First-principles data

The point defect V_Ba× (site 2 of 2) in Ba₃Ru₂NiO₉ (P3̄m1, No. 164) (supercell of 30 atoms) was studied in r2SCAN-L (remark: not the ground state), where its net spin moment of the cell equals 14 μB and its largest spin moment on one atom equals 1.804 μB.
Within r2SCAN+D3(BJ), the point defect V_Ga× (site 5 of 8) in a sheet of Ga₄Te₂SeS (supercell of 32 atoms) is found to have a net spin moment of the cell of 1 μB and a largest spin moment on one atom of 0.271 μB.